Calculated properties

orthorhombic RhTaSi (Pnma), r²SCAN geometry, b < a < c setting | LAK + Boltzmann transport with a constant mean free path (remark: the same calculation in r2SCAN missed its lab check; the mean Hall coefficient's sign depends on the scattering that is assumed) | low-field ordinary Hall constant at 295 K for a field applied along the a direction (positive if hole-like): 9.85 ×10⁻¹⁰ m³/C | ordinary R_H (B ∥ b, B → 0, 295 K): 17.4 ×10⁻¹⁰ m³/C | ordinary part of the weak-field Hall coefficient at 295 K for H//c (R_H < 0 if electron-like): -7.42 ×10⁻¹⁰ m³/C | ordinary ⟨R_H⟩ (295 K, B → 0, orientation average): 6.59 ×10⁻¹⁰ m³/C
InZr₂C MAX phase, geometry optimized at the r²SCAN level | r²SCAN + Boltzmann transport with a constant mean free path (remark: this method missed its lab check; the mean Hall coefficient's sign depends on the scattering that is assumed; the bands' parts of the mean Hall coefficient nearly cancel, so unequal scattering could change even its sign; so anisotropic that a polycrystal's value can lie far from the mean) | low-field ordinary Hall constant at 295 K for a field applied along the a direction (positive if hole-like): -0.218 ×10⁻¹⁰ m³/C | ordinary part of the weak-field Hall coefficient at 295 K for H//c (R_H < 0 if electron-like): 4.27 ×10⁻¹⁰ m³/C | ordinary ⟨R_H⟩ (295 K, B → 0, orientation average): 1.28 ×10⁻¹⁰ m³/C
NiAs2 (Pbca), r2SCAN structure, axes a < b < c | r²SCAN + SOC + Boltzmann transport with a constant mean free path (remark: the same calculation in r2SCAN missed its lab check; a component's sign depends on the scattering that is assumed) | low-field ordinary Hall constant at 295 K for a field applied along the a direction (positive if hole-like): -9.65 ×10⁻¹⁰ m³/C | ordinary R_H (B ∥ b, B → 0, 295 K): 6.55 ×10⁻¹⁰ m³/C | ordinary part of the weak-field Hall coefficient at 295 K for H//c (R_H < 0 if electron-like): -8.51 ×10⁻¹⁰ m³/C | ordinary ⟨R_H⟩ (295 K, B → 0, orientation average): -3.87 ×10⁻¹⁰ m³/C
BaPdSn3 (I4mm), r2SCAN structure | r²SCAN + Boltzmann transport with a constant relaxation time (remark: this method missed its lab check on Hall coefficients for a constant mean free path; a component's sign depends on the scattering that is assumed) | low-field ordinary Hall constant at 295 K for a field applied along the a direction (positive if hole-like): 2.99 ×10⁻¹⁰ m³/C | ordinary part of the weak-field Hall coefficient at 295 K for H//c (R_H < 0 if electron-like): 5.75 ×10⁻¹⁰ m³/C | ordinary ⟨R_H⟩ (295 K, B → 0, orientation average): 3.91 ×10⁻¹⁰ m³/C
B2 ruthenium aluminide (Pm3̄m) | PBEsol + Boltzmann transport with electron-phonon scattering (remark: the same calculation in r2SCAN missed its lab check on Hall coefficients for a constant mean free path) | normal Hall coefficient at 295 K (low field, negative for n-type conduction): 1.33 ×10⁻¹⁰ m³/C | μ_Hall (T = 295 K, e-ph scattering only): 21 cm² V⁻¹ s⁻¹
monoclinic Pb₂P₃O₁₀ (Cm), r2SCAN cell and atomic positions, with b > a > c | r²SCAN + SOC + Boltzmann transport with a constant mean free path (remark: the same calculation in r2SCAN missed its lab check; a component's sign depends on the scattering that is assumed; so anisotropic that a polycrystal's value can lie far from the mean) | ordinary ⟨R_H⟩ (295 K, B → 0, orientation average): 5.19 ×10⁻¹⁰ m³/C
orthorhombic AuTe₂I (Pmma), r2SCAN-relaxed structure, b < c < a | HSE06 + Boltzmann transport with a constant mean free path (remark: the same calculation in r2SCAN missed its lab check; without dispersion, so weakly bound layers or chains may lie too far apart; its Fermi surface is small, so slight doping could change this greatly; so anisotropic that a polycrystal's value can lie far from the mean) | low-field ordinary Hall constant at 295 K for a field applied along the a direction (positive if hole-like): 294 ×10⁻¹⁰ m³/C | ordinary R_H (B ∥ b, B → 0, 295 K): -921 ×10⁻¹⁰ m³/C | ordinary part of the weak-field Hall coefficient at 295 K for H//c (R_H < 0 if electron-like): -169 ×10⁻¹⁰ m³/C | ordinary ⟨R_H⟩ (295 K, B → 0, orientation average): -265 ×10⁻¹⁰ m³/C
orthorhombic Rh₅Zr₃ (Cmcm), r2SCAN-relaxed structure, b < c < a | r²SCAN + Boltzmann transport with a constant mean free path (remark: this method missed its lab check; a component's sign depends on the scattering that is assumed; the bands' parts of the mean Hall coefficient nearly cancel, so unequal scattering could change even its sign) | low-field ordinary Hall constant at 295 K for a field applied along the a direction (positive if hole-like): -0.058 ×10⁻¹⁰ m³/C | ordinary R_H (B ∥ b, B → 0, 295 K): 0.318 ×10⁻¹⁰ m³/C | ordinary part of the weak-field Hall coefficient at 295 K for H//c (R_H < 0 if electron-like): 0.689 ×10⁻¹⁰ m³/C | ordinary ⟨R_H⟩ (295 K, B → 0, orientation average): 0.316 ×10⁻¹⁰ m³/C
Sc3Ni2Si3 (Cmcm), r2SCAN structure, axes a < b < c | PBEsol + Boltzmann transport with a constant mean free path (remark: the same calculation in r2SCAN missed its lab check) | low-field ordinary Hall constant at 295 K for a field applied along the a direction (positive if hole-like): -2.33 ×10⁻¹⁰ m³/C | ordinary R_H (B ∥ b, B → 0, 295 K): 5.26 ×10⁻¹⁰ m³/C | ordinary part of the weak-field Hall coefficient at 295 K for H//c (R_H < 0 if electron-like): 7.64 ×10⁻¹⁰ m³/C | ordinary ⟨R_H⟩ (295 K, B → 0, orientation average): 3.52 ×10⁻¹⁰ m³/C
ZrIr (Cmcm), r2SCAN structure, axes a < c < b | LAK + Boltzmann transport with a constant mean free path (remark: the same calculation in r2SCAN missed its lab check; a component's sign depends on the scattering that is assumed; so anisotropic that a polycrystal's value can lie far from the mean) | low-field ordinary Hall constant at 295 K for a field applied along the a direction (positive if hole-like): 11.1 ×10⁻¹⁰ m³/C | ordinary R_H (B ∥ b, B → 0, 295 K): 1.37 ×10⁻¹⁰ m³/C | ordinary part of the weak-field Hall coefficient at 295 K for H//c (R_H < 0 if electron-like): 3.86 ×10⁻¹⁰ m³/C | ordinary ⟨R_H⟩ (295 K, B → 0, orientation average): 5.44 ×10⁻¹⁰ m³/C
K3Hg11 (Immm), r2SCAN structure, axes a < b < c | r²SCAN + SOC + Boltzmann transport with a constant mean free path (remark: the same calculation in r2SCAN missed its lab check; the mean Hall coefficient's sign depends on the scattering that is assumed) | low-field ordinary Hall constant at 295 K for a field applied along the a direction (positive if hole-like): -4.43 ×10⁻¹⁰ m³/C | ordinary R_H (B ∥ b, B → 0, 295 K): 8.23 ×10⁻¹⁰ m³/C | ordinary part of the weak-field Hall coefficient at 295 K for H//c (R_H < 0 if electron-like): -0.055 ×10⁻¹⁰ m³/C | ordinary ⟨R_H⟩ (295 K, B → 0, orientation average): 1.25 ×10⁻¹⁰ m³/C
TaSe3 (P21/m), r2SCAN structure, axes b < a < c | HSE06 + Boltzmann transport with a constant mean free path (remark: the same calculation in r2SCAN missed its lab check; without dispersion, so weakly bound layers or chains may lie too far apart; its Fermi surface is small, so slight doping could change this greatly; the mean Hall coefficient's sign depends on the scattering that is assumed; so anisotropic that a polycrystal's value can lie far from the mean) | ordinary ⟨R_H⟩ (295 K, B → 0, orientation average): -229 ×10⁻¹⁰ m³/C
rock-salt SnSb (Fm-3m), r2SCAN structure | r²SCAN + SOC + Boltzmann transport with a constant mean free path (remark: the same calculation in r2SCAN missed its lab check; without dispersion, so weakly bound layers or chains may lie too far apart) | normal Hall coefficient at 295 K (low field, negative for n-type conduction): -1.42 ×10⁻¹⁰ m³/C
orthorhombic CdSrGe (Pnma), r²SCAN geometry, b < a < c setting | HSE06 + Boltzmann transport with a constant mean free path (remark: the same calculation in r2SCAN missed its lab check; its Fermi surface is small, so slight doping could change this greatly; the mean Hall coefficient's sign depends on the scattering that is assumed) | low-field ordinary Hall constant at 295 K for a field applied along the a direction (positive if hole-like): -115 ×10⁻¹⁰ m³/C | ordinary R_H (B ∥ b, B → 0, 295 K): -47.4 ×10⁻¹⁰ m³/C | ordinary part of the weak-field Hall coefficient at 295 K for H//c (R_H < 0 if electron-like): -6.38 ×10⁻¹⁰ m³/C | ordinary ⟨R_H⟩ (295 K, B → 0, orientation average): -56.4 ×10⁻¹⁰ m³/C
costibite cobalt antimony sulfide, structure optimized with r2SCAN, axes chosen so that c > b > a | r²SCAN + SOC + Boltzmann transport with a constant relaxation time (remark: the same calculation in r2SCAN missed its lab check on Hall coefficients for a constant mean free path; its Fermi surface is small, so slight doping could change this greatly; it has a gap, or nearly one, in some functional, so may be no metal; a component's sign depends on the scattering that is assumed) | low-field ordinary Hall constant at 295 K for a field applied along the a direction (positive if hole-like): 135 ×10⁻¹⁰ m³/C | ordinary R_H (B ∥ b, B → 0, 295 K): 401 ×10⁻¹⁰ m³/C | ordinary part of the weak-field Hall coefficient at 295 K for H//c (R_H < 0 if electron-like): 326 ×10⁻¹⁰ m³/C | ordinary ⟨R_H⟩ (295 K, B → 0, orientation average): 287 ×10⁻¹⁰ m³/C
orthorhombic In₂Mg₅ (Ibam), r2SCAN cell and atomic positions, with b > a > c | LAK + Boltzmann transport with a constant relaxation time (remark: the same calculation in r2SCAN missed its lab check on Hall coefficients for a constant mean free path) | low-field ordinary Hall constant at 295 K for a field applied along the a direction (positive if hole-like): -0.922 ×10⁻¹⁰ m³/C | ordinary R_H (B ∥ b, B → 0, 295 K): -1.55 ×10⁻¹⁰ m³/C | ordinary part of the weak-field Hall coefficient at 295 K for H//c (R_H < 0 if electron-like): 0.249 ×10⁻¹⁰ m³/C | ordinary ⟨R_H⟩ (295 K, B → 0, orientation average): -0.740 ×10⁻¹⁰ m³/C
hexagonal Ni₃MgB₂ (P6₄22), geometry optimized at the r²SCAN level | PBEsol + Boltzmann transport with a constant mean free path (remark: the same calculation in r2SCAN missed its lab check; so anisotropic that a polycrystal's value can lie far from the mean) | low-field ordinary Hall constant at 295 K for a field applied along the a direction (positive if hole-like): 21.7 ×10⁻¹⁰ m³/C | ordinary part of the weak-field Hall coefficient at 295 K for H//c (R_H < 0 if electron-like): -3.77 ×10⁻¹⁰ m³/C | ordinary ⟨R_H⟩ (295 K, B → 0, orientation average): 13.2 ×10⁻¹⁰ m³/C
L10 CdPt, geometry optimized at the r²SCAN level | PBEsol + Boltzmann transport with a constant mean free path (remark: the same calculation in r2SCAN missed its lab check; the mean Hall coefficient's sign depends on the scattering that is assumed) | low-field ordinary Hall constant at 295 K for a field applied along the a direction (positive if hole-like): -0.401 ×10⁻¹⁰ m³/C | ordinary part of the weak-field Hall coefficient at 295 K for H//c (R_H < 0 if electron-like): 4.03 ×10⁻¹⁰ m³/C | ordinary ⟨R_H⟩ (295 K, B → 0, orientation average): 1.07 ×10⁻¹⁰ m³/C
half-Heusler PtMgSb (F4̄3m), geometry optimized at the r²SCAN level | r²SCAN + SOC + Boltzmann transport with a constant mean free path (remark: the same calculation in r2SCAN missed its lab check) | normal Hall coefficient at 295 K (low field, negative for n-type conduction): 2.66 ×10⁻¹⁰ m³/C
Ta2Se (P4/nmm), r2SCAN structure | r²SCAN + Boltzmann transport with a constant relaxation time (remark: this method missed its lab check on Hall coefficients for a constant mean free path; without dispersion, so weakly bound layers or chains may lie too far apart; the mean Hall coefficient's sign depends on the scattering that is assumed; so anisotropic that a polycrystal's value can lie far from the mean) | low-field ordinary Hall constant at 295 K for a field applied along the a direction (positive if hole-like): 1.57 ×10⁻¹⁰ m³/C | ordinary part of the weak-field Hall coefficient at 295 K for H//c (R_H < 0 if electron-like): 4.99 ×10⁻¹⁰ m³/C | ordinary ⟨R_H⟩ (295 K, B → 0, orientation average): 2.71 ×10⁻¹⁰ m³/C
tetragonal Rh₂CaP₂ (I4/mmm), geometry optimized at the r²SCAN level | r²SCAN + Boltzmann transport with a constant relaxation time (remark: this method missed its lab check on Hall coefficients for a constant mean free path; so anisotropic that a polycrystal's value can lie far from the mean) | low-field ordinary Hall constant at 295 K for a field applied along the a direction (positive if hole-like): 0.191 ×10⁻¹⁰ m³/C | ordinary part of the weak-field Hall coefficient at 295 K for H//c (R_H < 0 if electron-like): 3.42 ×10⁻¹⁰ m³/C | ordinary ⟨R_H⟩ (295 K, B → 0, orientation average): 1.27 ×10⁻¹⁰ m³/C
rhombohedral strontium subnitride (R3̄m), geometry optimized at the r²SCAN level | r²SCAN + SOC + Boltzmann transport with a constant mean free path (remark: the same calculation in r2SCAN missed its lab check; without dispersion, so weakly bound layers or chains may lie too far apart; so anisotropic that a polycrystal's value can lie far from the mean) | low-field ordinary Hall constant at 295 K for a field applied along the a direction (positive if hole-like): -3.21 ×10⁻¹⁰ m³/C | ordinary part of the weak-field Hall coefficient at 295 K for H//c (R_H < 0 if electron-like): -5.42 ×10⁻¹⁰ m³/C | ordinary ⟨R_H⟩ (295 K, B → 0, orientation average): -3.95 ×10⁻¹⁰ m³/C
tetragonal Cu₄Zr₃Si₆ (I4/mmm), geometry optimized at the r²SCAN level | LAK + Boltzmann transport with a constant relaxation time (remark: the same calculation in r2SCAN missed its lab check on Hall coefficients for a constant mean free path; so anisotropic that a polycrystal's value can lie far from the mean) | low-field ordinary Hall constant at 295 K for a field applied along the a direction (positive if hole-like): 8.59 ×10⁻¹⁰ m³/C | ordinary part of the weak-field Hall coefficient at 295 K for H//c (R_H < 0 if electron-like): 2.01 ×10⁻¹⁰ m³/C | ordinary ⟨R_H⟩ (295 K, B → 0, orientation average): 6.39 ×10⁻¹⁰ m³/C
half-Heusler BiNiMg | r²SCAN + Boltzmann transport with electron-phonon scattering (remark: this method missed its lab check on Hall coefficients for a constant mean free path) | normal Hall coefficient at 295 K (low field, negative for n-type conduction): 1.87 ×10⁻¹⁰ m³/C | μ_Hall (T = 295 K, e-ph scattering only): 19 cm² V⁻¹ s⁻¹
Ni3CdN (Pm-3m), r2SCAN structure | LAK + Boltzmann transport with a constant mean free path (remark: the same calculation in r2SCAN missed its lab check; the mean Hall coefficient's sign depends on the scattering that is assumed) | normal Hall coefficient at 295 K (low field, negative for n-type conduction): 1.00 ×10⁻¹⁰ m³/C
L12 Ir₃Hf, geometry optimized at the r²SCAN level | LAK + Boltzmann transport with a constant mean free path (remark: the same calculation in r2SCAN missed its lab check) | normal Hall coefficient at 295 K (low field, negative for n-type conduction): 1.89 ×10⁻¹⁰ m³/C
Heusler InZrNi₂ (Fm3̄m) | RPBE + Boltzmann transport with electron-phonon scattering (remark: the same calculation in r2SCAN missed its lab check on Hall coefficients for a constant mean free path) | normal Hall coefficient at 295 K (low field, negative for n-type conduction): -0.373 ×10⁻¹⁰ m³/C | μ_Hall (T = 295 K, e-ph scattering only): 0.82 cm² V⁻¹ s⁻¹
B2 AuMg (Pm3̄m), geometry optimized at the r²SCAN level | r²SCAN + Boltzmann transport with a constant mean free path (remark: this method missed its lab check) | normal Hall coefficient at 295 K (low field, negative for n-type conduction): -0.370 ×10⁻¹⁰ m³/C
tetragonal Pd₂YSi₂ (I4/mmm), geometry optimized at the r²SCAN level | r²SCAN + SOC + Boltzmann transport with a constant relaxation time (remark: the same calculation in r2SCAN missed its lab check on Hall coefficients for a constant mean free path) | low-field ordinary Hall constant at 295 K for a field applied along the a direction (positive if hole-like): 1.07 ×10⁻¹⁰ m³/C | ordinary part of the weak-field Hall coefficient at 295 K for H//c (R_H < 0 if electron-like): -1.19 ×10⁻¹⁰ m³/C | ordinary ⟨R_H⟩ (295 K, B → 0, orientation average): 0.316 ×10⁻¹⁰ m³/C
hexagonal Rh₆SrAs₄ (P6̄m2), geometry optimized at the r²SCAN level | HSE06 + Boltzmann transport with a constant relaxation time (remark: the same calculation in r2SCAN missed its lab check on Hall coefficients for a constant mean free path; a component's sign depends on the scattering that is assumed) | low-field ordinary Hall constant at 295 K for a field applied along the a direction (positive if hole-like): -2.32 ×10⁻¹⁰ m³/C | ordinary part of the weak-field Hall coefficient at 295 K for H//c (R_H < 0 if electron-like): 0.952 ×10⁻¹⁰ m³/C | ordinary ⟨R_H⟩ (295 K, B → 0, orientation average): -1.23 ×10⁻¹⁰ m³/C
cubic Sn₄Ir₄Sr₃ (I4̄3m), geometry optimized at the r²SCAN level | LAK + Boltzmann transport with a constant relaxation time (remark: the same calculation in r2SCAN missed its lab check on Hall coefficients for a constant mean free path; the mean Hall coefficient's sign depends on the scattering that is assumed) | normal Hall coefficient at 295 K (low field, negative for n-type conduction): -14.3 ×10⁻¹⁰ m³/C
monoclinic Ir₂Ca₂Si (C2/c), r2SCAN-relaxed structure, b < c < a | r²SCAN + Boltzmann transport with a constant relaxation time (remark: this method missed its lab check on Hall coefficients for a constant mean free path; so anisotropic that a polycrystal's value can lie far from the mean) | ordinary ⟨R_H⟩ (295 K, B → 0, orientation average): 1.54 ×10⁻¹⁰ m³/C